C6H6/γ-TiAl(110) (Al-terminated), slab cell with a surface area of 1.83 nm² / RPBE//rev-vdW-DF2 (remark: not checked against measurements; at best metastable in rev-vdW-DF2; a forced packing, past saturation; the program warned about an electronic state) / mean adsorption energy per adsorbate (negative if bound) (4.4 per nm²) 2.69 eV
elementary step HCpEt* → CpEt* + H* on the (111) surface of iridium, EtCpH: 1-ethylcyclopentadiene / optB88-vdW//rev-vdW-DF2 (remark: not checked against measurements) / reaction energy (each species adsorbed separately) -0.33 eV